pristine Cu(100), ordered monolayer of the thiol C6H6S (R-SH → RS* + ½ H2, R = phenyl)
functional: optB88-vdW on rev-vdW-DF2 geometries
remark: not checked against measurements; without the metal adatoms that real thiolates bind; a small difference, which magnifies errors
reaction energy per added molecule (on going from 3.94 to 4.51 per nm², negative if favourable): -1.7 eV
reaction energy per added molecule (on going from 4.51 to 5.26 per nm², negative if favourable): -1.4 eV

(101) face of α-cristobalite (SiO2) bearing 4.9 chlorine atoms per square nanometer, inhibitor layer of aniline (bound by aniline + Cl* → C6H6N* + HCl), supercell area of 1.63 nm²
functional: r²SCAN+rVV10
remark: this method missed its lab check on layers' densities and losses; this layer may not form
reaction energy per added molecule (from 3.7 to 4.3 per nm²): -0.08 eV
reaction energy per added molecule (from 4.3 to 4.9 per nm²): -0.12 eV

amorphous HfO2 with 6.7×10¹⁴ OH/cm², inhibitor layer of butanethiol (bound by BuSH + OH* → C4H9S* + H2O), supercell area of 1.19 nm²
functional: r²SCAN+rVV10
remark: this method missed its lab check on layers' densities and losses; one patch of a glass that a learned potential made
reaction energy per added molecule (from 0 to 0.8 per nm²): -0.20 eV
reaction energy per added molecule (from 0.8 to 1.7 per nm²): -0.12 eV
reaction energy per added molecule (from 1.7 to 2.5 per nm²): -0.07 eV
reaction energy per added molecule (from 2.5 to 3.3 per nm²): -0.09 eV
reaction energy per added molecule (from 3.3 to 4.2 per nm²): 0.57 eV

pristine W(110), ordered monolayer of the thiol C2H6S (R-SH → RS* + ½ H2, R = ethyl)
functional: rev-vdW-DF2
remark: not checked against measurements; a small difference, which magnifies errors
reaction energy per added molecule (on going from 3.54 to 4.04 per nm², negative if favourable): -2.1 eV
reaction energy per added molecule (on going from 4.04 to 4.72 per nm², negative if favourable): -2.5 eV